DFT results

* Ge in place of one Si atom 5.1 Å below the Si-terminated C49-TiSi2(021) surface, axes a < c < b: rev-vdW-DF2 (remark: the real surface would probably be partly covered by its own adatoms) perpendicular height of germanium measured from the outermost atoms of the clean surface -5.07 Å, deviation of the germanium atom from the regular lattice position 0.01 Å, nearest-neighbor Ge–Si distance 2.56 Å, nearest-neighbor Ge–Ti distance 2.66 Å, Ge Bader charge -0.54 e, maximum host-atom displacement 0.05 Å